{"compound": "Al3Ca2Mg", "space_group": "R-3m, no. 166", "method": "r2SCAN", "ε2 at 3 eV excluding the intraband (Drude) term": 10, "ε2 at 5 eV excluding the intraband (Drude) term": 4.1}
{"compound": "gallium tantalate", "space_group": "Pbcn, no. 60", "method": "r2SCAN", "average partial charge on gallium by Bader partitioning [e]": 2.04, "average partial charge on tantalum by Bader partitioning [e]": 3.07, "average partial charge on oxygen by Bader partitioning [e]": -1.28}
{"compound": "BrSeTl3", "space_group": "C2/m, no. 12", "method": "r2SCAN+rVV10", "VB1–VB2 splitting [eV]": 0.55}
{"compound": "PS2Sc6Se3", "space_group": "C2/m, no. 12", "method": "r2SCAN", "wavelength at the reflectance minimum [nm]": 480, "reflectivity at the bottom of the spectral dip [%]": 13}
{"compound": "SrCaMnNbO6", "space_group": "I-4m2", "method": "r2SCAN+U shifted to the HSE06 gap", "calculated offset of the absorption onset above the band gap [eV]": 0.48, "lowest photon energy with direct absorption coefficient α_dir ≥ 10 μm⁻¹ [eV]": 5.19, "optical absorption coefficient for vertical transitions at a wavelength of 589 nm [per μm]": 0.00, "ideal PCE at 0.5 μm absorber thickness (direct transitions only) [%]": 5.5}
{"compound": "La4PCl5", "space_group": "C2/m", "method": "r2SCAN+rVV10", "heat of formation [eV per atom]": -2.33}
{"compound": "La2Pd6Sb", "space_group": "C2/m, no. 12", "method": "r2SCAN", "CIELAB lightness L*": 74, "CIELAB a* (+ red, − green)": 1, "CIELAB yellow-blue coordinate b*": 3, "colour coordinate C* (CIELAB)": 4}
{"compound": "Ba3Ga2Pt", "space_group": "C2/c, no. 15", "method": "r2SCAN", "heat of formation [eV per atom]": -0.63}